Simulation summary

Ga2Al2NAsP2 (space group Cm) | PBE0@PBE | calculated bandgap energy: 2.33 eV
InGaSSe, sheet | DFT (r2SCAN) | calculated bandgap energy: 2.24 eV
ZnTe (space group F-43m) | hybrid DFT (HSE06) | calculated bandgap energy: 2.26 eV [experiment: band gap 2.25 eV (sphalerite, at Γ)]
ordered Hf0.75Zr0.25Se1.5S0.5, ultrathin sheet | rev-vdW-DF2 | calculated bandgap energy: 0.55 eV